We ran PET-OMAD-S (machine-learned potential) on CGeSi$_4$ (No. 156) and found that its volume per atom is 17.0 A^3/atom.